Computed values

1. Ge dangling bond (backed by two Si and one Ge) with Sb in place of the Ge near the interface of SiO2 on relaxed Si0.5Ge0.5(001), d_int = 0.9 Å (in Si0.5Ge0.5, from interface #1): DFT (r2SCAN) (remark: one site in one model; not checked against measurements) passivation reaction energy (negative if exothermic) exchanging atoms with rhombohedral Sb and Ge (Fermi level at mid-gap of Si0.5Ge0.5) -0.71 eV